Computed values

Pt4NiCu4 (I4/mmm)
functional: PBEsol
lattice constant a: 8.014 angstrom
lattice constant c: 3.654 angstrom
mass density: 15.47 g/cc
average distance from each atom to its closest neighbor: 2.602 angstrom
minimum nearest-neighbour distance: 2.581 angstrom

La5Y3S8 (R-3m), Ba substituting for La (site 1 of 3), 1 in 10
functional: r2SCAN
lattice constant a: 8.137 angstrom
lattice constant c: 20.21 angstrom
mean dopant–neighbour distance over the 6 closest atoms: 2.975 angstrom
ΔV_atom/V_atom: 1.424 %

CuGa5O8 (F-43m), O-site Cl (ClO) (next to 4 Ga), on 1 of 16 sublattice sites
functional: r2SCAN
lattice constant a: 8.474 angstrom
mean dopant–neighbour distance over the 4 closest atoms: 2.489 angstrom
ΔV_atom/V_atom: 5.334 %

GaAlAs2 (P3m1), Al-site Zn (ZnAl) (site 3 of 3), on 1 of 9 sublattice sites
functional: r2SCAN
lattice constant a: 3.991 angstrom
lattice constant c: 19.81 angstrom
mean dopant–neighbour distance over the 4 closest atoms: 2.448 angstrom
ΔV_atom/V_atom: -0.174 %

Sr4CaCdN2Bi2 (P4/mmm)
functional: PBEsol
lattice constant a: 5.252 angstrom
lattice constant c: 9.221 angstrom
mass density: 6.196 g/cc
average distance from each atom to its closest neighbor: 2.659 angstrom
average distance between N and its 6 nearest neighbours: 2.520 angstrom

Zn4Se3Te (Amm2), Te-site Sb (SbTe), on 1 of 4 sublattice sites
functional: r2SCAN
lattice constant a: 4.041 angstrom
length of lattice vector b: 8.195 angstrom
lattice constant c: 11.65 angstrom
mean dopant–neighbour distance over the 4 closest atoms: 2.561 angstrom
ΔV_atom/V_atom: -0.186 %

TiMoN (I41md)
functional: r2SCAN
lattice constant a: 4.233 angstrom
lattice constant c: 8.042 angstrom
mass density: 7.273 g/cc
average distance from each atom to its closest neighbor: 2.068 angstrom
minimum nearest-neighbour distance: 2.059 angstrom

SrAu5Ga (I-4m2)
functional: r2SCAN
lattice constant a: 7.229 angstrom
lattice constant c: 5.312 angstrom
mass density: 13.66 g/cc
average distance from each atom to its closest neighbor: 2.811 angstrom
minimum nearest-neighbour distance: 2.656 angstrom

ScPd5S (P4/mmm)
functional: r2SCAN
lattice constant a: 3.989 angstrom
lattice constant c: 6.900 angstrom

BaYF5 (C2/c), La substituting for Y, 1 in 4
functional: PBEsol
lattice constant a: 4.416 angstrom
length of lattice vector b: 16.22 angstrom
lattice constant c: 5.895 angstrom
mean dopant–neighbour distance over the 8 closest atoms: 2.391 angstrom
ΔV_atom/V_atom: 2.541 %

Sc3Rh2PdGa3 (P31m)
functional: r2SCAN
lattice constant a: 7.189 angstrom
lattice constant c: 3.382 angstrom

SnGe3 (R-3m)
functional: r2SCAN
lattice constant a: 4.180 angstrom
lattice constant c: 40.98 angstrom